When TaNbMo2 (F-43m, No. 216) is calculated with HSEsol+SOC (remark: doubtful: it includes the strain energy of another functional's geometry), the relative total energy (P4/mmm phase taken as zero) is 83.46 meV per atom.
We ran RPA@r2SCAN on RhPt (Pmmn, No. 59) and found that its relative total energy (P4/mmm phase taken as zero) is -2.01 meV per atom.
When Sr2SSe (R3m, No. 160) is calculated with DFT-r2SCAN, the relative total energy (P4/mmm phase taken as zero) is 85.89 meV per atom.
We ran DFT-PBEsol on Mg3BN3 (P4/mmm) (started as Pmmm) and found that its relative total energy (P4/mmm phase taken as zero) is 0.00 meV per atom.
When MgZnO2 (P3m1) is calculated with WC (remark: doubtful: it includes the strain energy of another functional's geometry), the relative total energy (P4/mmm phase taken as zero) is 6.11 meV per atom.
We ran DFT-HSE06 on TaRh (Cmcm, No. 63) (remark: doubtful: it includes the strain energy of another functional's geometry) and found that its relative total energy (P4/mmm phase taken as zero) is -13.43 meV per atom.
When TaIr (Pnma, No. 62) is calculated with HISS (remark: doubtful: it includes the strain energy of another functional's geometry), the relative total energy (P4/mmm phase taken as zero) is -28.91 meV per atom.